First-principles data

Calculations on one impact of a neutral 15 eV He atom on uncovered W(100) substrate (incident at 90° to the surface plane, undeflected path 1.19 and 1.11 Å from W atoms at the top and 1.5 Å below it, respectively, target temperature 0 K, depth increasing inward from the highest host atom) with r²SCAN molecular dynamics (remark: one trajectory, not a mean) yield a depth of the projectile at t = 16.6 fs of 0.34 Å, a depth of the projectile at t = 20.6 fs of 0.26 Å, a depth of the projectile at t = 23.9 fs of -0.07 Å, a depth of the projectile at t = 24.5 fs of -0.14 Å, a depth of the projectile at t = 33 fs of -1.41 Å and a depth of the projectile at t = 40.7 fs of -2.82 Å.

With r²SCAN molecular dynamics, we obtain for one impact of a neutral 5 eV Cl atom on p(2×2) asymmetric-dimer model of clean Si(100) (incident at 90° to the surface plane, undeflected path 1.79 and 0.84 Å from Si atoms at the top and 1.4 Å below it, respectively, target temperature 0 K, depth increasing inward from the highest host atom) (remark: one trajectory, not a mean) a depth of the projectile at t = 1.3 fs of -3.33 Å, a depth of the projectile at t = 12.4 fs of -2.70 Å, a depth of the projectile at t = 22.9 fs of -2.06 Å, a depth of the projectile at t = 32.8 fs of -1.43 Å, a depth of the projectile at t = 43.2 fs of -0.82 Å and a depth of the projectile at t = 45 fs of -0.73 Å.

Calculations on one impact of a neutral 4 eV Xe atom on uncovered Pt(111) substrate (45° off-normal incidence, aimed along a line 1.61 Å from one top-layer Pt atom and 1.20 Å from another, substrate temperature 0 K, depths relative to the highest substrate atom, negative above it) with r²SCAN molecular dynamics (remark: one trajectory, not a mean) yield a depth of the projectile at t = 1.3 fs of -4.28 Å, a depth of the projectile at t = 27.2 fs of -3.83 Å, a depth of the projectile at t = 53.6 fs of -3.36 Å, a depth of the projectile at t = 80.1 fs of -2.90 Å, a depth of the projectile at t = 107.2 fs of -2.45 Å and a depth of the projectile at t = 130.8 fs of -2.17 Å.

With r²SCAN molecular dynamics, we obtain for one impact of a neutral 25 eV Ar atom on monoclinic-phase HfO₂(-111) without adsorbates (normally incident, aimed 0.83 Å from O at depth 1.0 Å and 1.46 Å from Hf at depth 1.5 Å, substrate temperature 0 K, depths relative to the highest substrate atom, negative above it) (remark: one trajectory, not a mean) a depth of the projectile at t = 1.2 fs of -2.77 Å, a depth of the projectile at t = 7.1 fs of -2.12 Å, a depth of the projectile at t = 13 fs of -1.47 Å, a depth of the projectile at t = 19.1 fs of -0.82 Å, a depth of the projectile at t = 25.9 fs of -0.19 Å and a depth of the projectile at t = 36.3 fs of 0.37 Å.

Calculations on one impact of a neutral 5 eV Ar atom on graphite (0001) (60° off-normal incidence, aimed along a line 1.42 Å from one top-layer C atom and 1.17 Å from another, substrate temperature 0 K, depths relative to the highest substrate atom, negative above it) with r²SCAN molecular dynamics (remark: one trajectory, not a mean) yield a depth of the projectile at t = 72.8 fs of -2.26 Å, a depth of the projectile at t = 88.4 fs of -2.38 Å, a depth of the projectile at t = 104 fs of -2.60 Å, a depth of the projectile at t = 119.6 fs of -2.85 Å, a depth of the projectile at t = 150.7 fs of -3.38 Å and a depth of the projectile at t = 166.3 fs of -3.65 Å.